With rVV10, we obtain for trigonal Mo2SSe2Te (P3m1, no. 156) (constrained to the Hf2SSe2Te lattice) a density of states within about 0.2 eV of the Fermi level of 0.921 states/eV per atom, a spin polarisation near the Fermi level of 64.95 % and a largest spin moment on one atom of 1.813 μB. Calculations on monoclinic Ga2In3Sb5 (Cm, no. 8) with HSE06 yield a theoretical band gap of 0.35 eV. Calculations on monoclinic BiInS6Sb2 (Cm, no. 8) (at 4 GPa) with r2SCAN+D3(BJ) yield a longest distance from S to its first shell of neighbours of 3.045 Å and a change in volume of -8.532 %. With HSE06, we obtain for hexagonal B4ScV (P6/mmm, no. 191) a theoretical band gap of 0.00 eV.